Calculated properties

1. bixbyite In<sub>2</sub>O<sub>3</sub> [Ia-3], Zn<sub>In</sub>-V<sub>In</sub> pair, q = -1, S = 1/2, 6-fold and 6-fold coordinated In sites with mean O–In distances of 2.18 and 2.19 Å, approximate C1 symmetry: PBEsol on HSE06 geometries total spin population on the In atoms 0.00 electrons, total spin population on the O atoms 1.00 electrons, total spin population on the Zn atoms 0.00 electrons